Calculated properties

formula	space group	system	method	remark	result
Y3AlC3	No. 51	substitutional Cd impurity at the Al site (Cd_{Al}), 1 in 4	r²SCAN	-	mean density of states in a window of roughly ±0.4 eV centred on EF 0.293 states/eV per atom
WRh2Al	No. 123	-	r²SCAN	-	bulk modulus 263 GPa
Li2CaPbCl6	No. 146	neutral antisite Pb on the Li sublattice (Pb_{Li}) (site 2 of 2), 30-atom cell, from the pure elements	GGA-PBEsol	-	formation energy 3.58 eV
Zr2RhAu6	C2/m	(100) surface, 12.0 Å film	LDA	-	mean density of states in a window of roughly ±0.2 eV centred on EF 0.664 states/eV per atom
CsMnCrF6	No. 149	neutral Li in an interstitial position (Li_{i}), 27-atom cell, from the pure elements	vdW-DF-C09	doubtful: it includes the strain energy of another functional's geometry	formation energy -1.33 eV
Co5Cu2	No. 71	(1 0 0) slab, 6.2 Å film	AM05	doubtful: it includes the strain energy of another functional's geometry	surface formation energy 2.84 J/m2
β-SrCN2	R-3m	(10-10) surface, 5.7 Å film	r2SCAN+SOC	-	calculated lowest direct bandgap 1.397 eV
FrTl2F7	Cmmm	neutral F interstitial, 30-atom cell	rev-vdW-DF2	-	net magnetic moment of the simulation cell (spin only) 1 μ_B; largest local magnetic moment (spin contribution) 0.518 μ_B
Ta2Mo2C3	No. 12	(0 0 1) slab, 15.6 Å film	HSE	-	mean density of states in a window of roughly ±0.2 eV centred on EF 0.289 states/eV per atom
In3Se4	No. 12	-	GGA-PBEsol	-	bulk modulus 43 GPa
ordered Ga2Se1.5Te1.5	No. 8	neutral antisite Se on the Te sublattice (Se_{Te}) (site 2 of 3), 30-atom cell	r2SCAN0	-	calculated largest Eg near the Fermi energy 2.474 eV; calculated highest occupied to lowest unoccupied eigenvalue gap 2.474 eV
Zr2TaS6	-	neutral vacant S site (Va_{S}) (next to 2 Ta and 1 Zr) in a sheet, 27-atom cell	r²SCAN	-	workfunction 5.27 eV